Crystal	Case	Theory	Remark	Result
near-interface hydrogen interstitial in SiO2/Si(001) model 3	8.3 Å into the Si from interface 1, bonded to 2 Si at charge +1, bonded to 1 Si at charge -1	HSE	one site in one model; a metastable level; this method missed its lab check; includes rebonding	vertical level above valence band of Si (charge -1 to 0) 0.32 eV; relaxation energy after the vertical transition (charge -1 to 0) 0.33 eV; mass-weighted displacement ΔQ between the charge states (0/-1) 5.0 amu^½ Å
three-coordinated Si dangling-bond site (neighbours: two Si, one O) near the interface of La-doped HfO2/SiO2 on a Si(001) substrate	0.4 Å into the Si from interface 4, the lower (001) face of Si against SiO2	HSE	one site in one model; this method failed its lab check	vertical level above valence band of Si (charge +1 to 0) 0.71 eV; relaxation energy after the vertical transition (charge +1 to 0) 0.46 eV; mass-weighted displacement ΔQ between the charge states (+1/0) 3.4 amu^½ Å
single Si vacancy in the near-interface region of Si3N4 on (001)-oriented Si	1.1 Å into the Si from interface 2, at a site bonded to 2 N + 2 Si	HSE	one site in one model; a metastable level; includes a wider rearrangement of the stack; this method missed its lab check	vertical level above valence band of Si (charge 0 to -1) 1.14 eV; relaxation energy after the vertical transition (charge 0 to -1) 0.63 eV; vertical level above valence band of Si (charge -1 to 0) 0.01 eV; relaxation energy after the vertical transition (charge -1 to 0) 0.51 eV; mass-weighted displacement ΔQ between the charge states (0/-1) 3.9 amu^½ Å